Computed values

one Li atom on free-standing pristine monolayer 1H-WSe2, at 6% biaxial tension, at its adsorption site | r²SCAN+rVV10 (remark: the spin state depends on the k-mesh) | atomic moment of lithium by Hirshfeld analysis: 0.00 Bohr magnetons | total spin moment M_tot: 1 Bohr magnetons